DFT results

Calculations on an As$_{P}$ center in C1 N1 P2 Ti4 (P-3m1) (substitution level 1/8) with HSE12s yield a N(E) within ~0.4 eV of E$_F$ of 0.327 states/eV per atom.

With HSE06, we obtain for Al1 Cu2 Ti1 (P2/m) a N(E) within ~0.4 eV of E$_F$ of 0.569 states/eV per atom.

With PBEsol, we obtain for B1 Ba1 P1 Ru2 (I4mm) a formation energy from the elements of -0.64 eV atom⁻¹.

Calculations on Pb substituting for Al (next to 2 Al and 6 Au) in La2Au7Al3 (P2/m) (1 in 6) with vdW-DF-C09 yield a N(E) within ~0.4 eV of E$_F$ of 0.437 states/eV per atom.

With r2SCAN+rVV10+SOC, we obtain for a 2D sheet of Hf2 Se6 Sn1 (P-31m) (thickness 1 layer) a cleavage energy E$_{cl}$ of 0.28 J/m2.

With SevenNet-l3i5 (machine-learned potential), we obtain for Fe5 Mn1 Ni4 (P4mm) an arithmetic mean of the Voigt and Reuss shear moduli of 71.62 GPa, a Young's modulus (Voigt–Reuss–Hill average) of 190.0 GPa, an elastic modulus C$_{11}$ of 267.4 GPa, an elastic modulus C$_{12}$ of 100.3 GPa, an elastic modulus C$_{13}$ of 166.4 GPa and an elastic modulus C$_{33}$ of 254.6 GPa.

Calculations on Te substituting for In in chalcopyrite CuInSe2 (I-42d) (1 in 8) with HSE06 (remark: doubtful: it includes the strain energy of another functional's geometry) yield a substitution energy of 3.37 eV.

Calculations on Ba2TbSbO6 (Fm-3m) with PBEsol+SOC yield a maximum atom-resolved spin moment of 5.724 Bohr magnetons and a maximum absolute local orbital moment of 1.168 Bohr magnetons.

With SCAN+rVV10, we obtain for a Fe$_{Sn}$ center in N1 Sc2 Sn1 Ti1 (P4/mmm) (12.5% Fe substitution) (remark: doubtful) a net μ$_{spin}$ per cell of 2.006 Bohr magnetons.

With r2SCAN+rVV10, we obtain for Hf3 Mn1 Sn2 Zr3 (P-62m) a N(E) within ~0.4 eV of E$_F$ of 0.919 states/eV per atom.

Calculations on an Au$_{Co}$ center in Co1 Mn1 Ni1 Pd1 (P4$_2$/mmc) (substitution level 1/8) with r²SCAN yield a N(E) within ~0.4 eV of E$_F$ of 0.568 states/eV per atom, a near-E$_F$ spin polarization of -50.09 %, a net μ$_{spin}$ per cell of 52.83 Bohr magnetons and a maximum atom-resolved spin moment of 3.930 Bohr magnetons.

With LDA, we obtain for silicon dioxide (SiO$_2$) (Cmc2$_1$) (remark: doubtful: it includes the strain energy of another functional's geometry) a formation energy from the elements of -3.13 eV atom⁻¹. In the lab, SiO2 (alpha quartz, P3121) shows a formation enthalpy of -910.94 kJ/mol.

Calculations on the Cu1 Sr2(101) surface (I4/mcm) (5.1 Å thick layer) with PBEsol yield a work function φ of 2.49 eV.

With HSE06, we obtain for the Co3 Ga2 Ge2(100) surface (Immm) (7.8 Å thick layer) a work function φ of 4.68 eV.

With r2SCAN+D3(BJ), we obtain for a Sb$_{Te}$ center (site 4 of 4) in ordered Hf$_{0.25}$Zr$_{0.75}$SeTe (Cm) (25% Sb substitution) a N(E) within ~0.4 eV of E$_F$ of 0.287 states/eV per atom.

With r²SCAN, we obtain for Co1 In1 Y2 (Cmcm) a formation energy from the elements of -0.24 eV atom⁻¹.

Calculations on a neutral V$_{Al}$ center (next to 4 Ag and 8 Al) in Ag6 Al5 (Cm) (supercell of 33 atoms, under aluminum-rich conditions) with HSE06 (remark: doubtful: it includes the strain energy of another functional's geometry) yield a defect formation enthalpy ΔH$_f$ of 0.57 eV.

Calculations on a 2D sheet of Hf1 Nb1 S6 Sn1 (P312) (thickness 1 layer) with MS0 (remark: doubtful: it includes the strain energy of another functional's geometry) yield a formation energy from the elements of -0.97 eV atom⁻¹.

With TPSS, we obtain for a neutral N interstitial in AuAg3 (I4/mmm) (32-atom cell, Au-rich) (remark: doubtful: it includes the strain energy of another functional's geometry) a defect formation enthalpy ΔH$_f$ of 3.78 eV.

With LDA, we obtain for a 2D sheet of Pt1 Se2 Ta1 Te2 (Pm) (number of layers: 2) (remark: doubtful) a work function φ of 4.73 eV.

Calculations on C5 Nb1 Ta2 V2 (R3m) with r2SCAN+SOC yield a N(E) within ~0.4 eV of E$_F$ of 0.433 states/eV per atom.

Calculations on As1 H1 Li2 Sr1 (Cmcm) with r²SCAN yield a m$_h$* (harmonic average over directions) of 0.404 m0.

Calculations on the (001) surface of CaSe2O5 (C2/c) (8.0 Å film) with HISS yield an ionization potential of 7.77 eV.

Calculations on Co2 Ge2 Ni1 (Pmma) with WC yield a N(E) within ~0.4 eV of E$_F$ of 0.728 states/eV per atom.

With HSE06, we obtain for Al2 C1 Ta3 (P4$_1$32) (remark: doubtful: it includes the strain energy of another functional's geometry) a formation energy from the elements of -0.58 eV atom⁻¹.

Calculations on a thin (100)-oriented layer of Al3 Au3 La1 (around 9 Å in thickness, indices relative to the ordered structure's axes, outermost Al exchanged for Tl) with HISS yield a theoretical band gap E$_g$ of 0.00 eV.

Calculations on the Cr1 Hf1 P1(001) surface (Pnma) (11.2 Å thick layer) with PBEsol+SOC yield a N(E) within ~0.2 eV of E$_F$ of 0.761 states/eV per atom, a maximum atom-resolved spin moment of 0.686 Bohr magnetons and a maximum absolute local orbital moment of 0.002 Bohr magnetons.

Calculations on the La2 Ni3 Si2(001) surface (C2/m) (5.9 Å thick layer) with r²SCAN yield an E$_{surf}$ of 1.47 J/m2.

Calculations on the I2 O4 Pb3 Te1(010) surface (Amm2) (5.7 Å thick layer) with HSE06 yield an E$_{surf}$ of 0.32 J/m2.

Calculations on a Si$_{Ge}$ center in Cu2 Ge1 Hg1 Se3 Te1 (Cm) (substitution level 1/4) with HSE12s yield a N(E) within ~0.4 eV of E$_F$ of 0.013 states/eV per atom.

With PBEsol, we obtain for Pb4 S3 (C2/m) a N(E) within ~0.4 eV of E$_F$ of 0.332 states/eV per atom.

With r2SCAN+rVV10, we obtain for a neutral Ar$_{i}$ center in ordered YPt$_2$Ge$_{1.5}$Si$_{0.5}$ (P-4m2) (supercell size: 30 atoms) a N(E) within ~0.4 eV of E$_F$ of 0.321 states/eV per atom.